Ce2CdZnAs2O2 [P-4m2] by DFT-r2SCAN -> mh* (ab plane) 25 m_e, c-axis hole effective mass 14 m_e
VCr3AlS8 [R3m] by DFT-r2SCAN -> mh* (ab plane) 14 m_e, c-axis hole effective mass 11 m_e
TaCuAg2S4 [Pmn21] by DFT-r2SCAN -> m*h,b 1.1 m_e, c-axis hole effective mass 1.4 m_e, mh* (∥ a) 2.5 m_e
Bi4PaHoSr2 [P2/m] by r²SCAN+rVV10 -> m*h,b 0.35 m_e, hole mass along an axis tilted 6° from [101] 0.40 m_e, hole mass along an axis tilted 4° from [10−1] 2.4 m_e
8H-CdI2 [P3m1] by r²SCAN+rVV10 -> mh* (ab plane) 1.0 m_e, c-axis hole effective mass 3.4 m_e
VZrO4 [Cmmm] by r²SCAN+U -> c-axis hole effective mass 1.1 m_e, m*h,b 2.7 m_e
HfBaSe3 [Cmcm] by r²SCAN+rVV10 -> mh* (∥ a) 0.47 m_e, c-axis hole effective mass 0.53 m_e
Pt2RbSe3 [R-3m] by r²SCAN+rVV10 -> mh* (ab plane) 1.4 m_e, c-axis hole effective mass 1.8 m_e
NbScMg2O6 [R3] by DFT-r2SCAN -> mh* (ab plane) 2.6 m_e, c-axis hole effective mass 2.9 m_e
FeLa2RaS5 [I4/mcm] by DFT-r2SCAN -> mh* (ab plane) 9.2 m_e, c-axis hole effective mass 1.1 m_e
SrAlVO5 [C2/c] by DFT-r2SCAN -> hole band mass in a direction inclined at 8° to [100] 11 m_e, mh at 8° to the (001) plane normal 13 m_e, m*h,b 20 m_e
RuCrGaO6 [P42nm] by r²SCAN+U -> mh* (ab plane) 3.0 m_e, c-axis hole effective mass 4.3 m_e
C14H22N8O12 [P-1] by r²SCAN+rVV10 -> hole mass along an axis tilted 11° from [110] 22 m_e
CaRaBr4 [P2/c] by r²SCAN+rVV10 -> hole mass along an axis tilted 8° from [101] 2.1 m_e, hole mass along an axis tilted 10° from [10−1] 3.2 m_e
FeLiKCl4 [P21] by r²SCAN+U+rVV10 -> hole band mass in a direction inclined at 5° to [100] 12 m_e, mh at 5° to the (001) plane normal 37 m_e
Na4CuPd3O8 [C2/m] by DFT-r2SCAN -> hole mass along an axis tilted 28° from [101] 1.6 m_e, m*h,b 3.1 m_e, hole mass along an axis tilted 11° from [10−1] 23 m_e